Sc3Pd12Sb (space group P4/mmm)
functional: r²SCAN
calculated band-gap energy: 0.00 eV

CaIn2S4 (space group Cmcm)
functional: r²SCAN
calculated band-gap energy: 1.25 eV
measured: CaIn2S4 (Fd-3m): optical gap 2.03 eV (powder, direct, hydrothermal microspheres, UV-Vis DRS Tauc plot)

PuHO (space group P4/nmm)
functional: HSE
calculated band-gap energy: 2.22 eV

Sc4BiSb3 (space group I4/mmm)
functional: HSE
calculated band-gap energy: 0.00 eV

MoFeGe (space group F-43m)
functional: HSE
calculated band-gap energy: 0.55 eV

Cs2Co2PtSe4 (space group Fmmm)
functional: HSE
calculated band-gap energy: 1.80 eV

Na2InF5 (space group Cmcm)
functional: r²SCAN
calculated band-gap energy: 5.63 eV

Sr2InGe (space group Amm2)
functional: r²SCAN
calculated band-gap energy: 0.00 eV